DFT-r2SCAN run on H_i in the interfacial region of GeO2 on Ge(110), 1.8 Å into the amorphous GeO2 from interface 2, bonded to 1 O at charge +1, bonded to 1 O at charge -1 (remark: one site in one model; shallow levels aren't counted; its depth differs with its charge) finished: equilibrium charge state for any Fermi level position in the Ge gap = 1 e